With PBEsol, we obtain for BaGaAlTe₄ (P4/nbm, #125) an electron effective mass m* of 0.24 mₑ.

With r2SCAN+SOC, we obtain for Cs₂ThAu₂Se₄ (C2/m, #12) an electron effective mass m* of 0.31 mₑ.